Crystal; Space group; Case; Functional; Remark; Result
AuCr₄InSe₈; F4̄3m, #216; -; DFT (PBEsol); -; "lattice constant a 10.62 Å; density 6.388 g/cm³; mean distance to the nearest neighbour 2.510 Å"
cubic Li₂S; -; -; DFT (PBEsol); -; theoretical band gap 3.2 eV
rock-salt ScN; Fm-3m; +2% uniaxial strain along [001]; AM05; -; "energy relative to the unstrained cell 4.779 meV/atom; uniaxial stress, positive in tension 6.697 GPa"
SnGe5N8; I-4; -; PET-MAD-S 1.6 (machine-learned potential); without LO-TO splitting; highest zone-center phonon frequency 849 cm-1
CuSbPCl; P3m1; -0.75% biaxial strain in the (0001) plane; PBE+D3(BJ); -; energy relative to the unstrained cell 0.900 meV/atom
ordered W₀.₇₅Mo₀.₂₅O₃; P4, #75; +2% uniaxial strain along [001]; DFT (PBEsol); -; "energy relative to the unstrained cell 2.258 meV/atom; uniaxial stress, positive in tension 2.670 GPa"
A15 Nb₃Pt; Pm3̄n, #223; +3% biaxial strain in the (111) plane; DFT (PBE); -; density of states within about 0.2 eV of the Fermi level 1.231 states/eV per atom
ordered Hf₀.₁₂₅Zr₀.₇₅Ti₀.₁₂₅N; P2/m, #10; -3% uniaxial strain along [010]; SevenNet-l3i5 (machine-learned potential); -; volume 12 Å³/atom
Nb4Ta2C3; C2/m; -; DFT (PBE); -; formation energy -0.6 eV/atom
ordered SnS₁.₅Se₀.₅; Pmc2₁, #26; +1.2% uniaxial strain along [010]; HSE06@PBE; -; theoretical band gap 1.3 eV
Ag₄BiPSr; R3m, #160; -; DFT (PBEsol); -; volume 21 Å³/atom
SnCl4; P2/c; -; PBE+D3(BJ); -; theoretical smallest direct gap 2.327 eV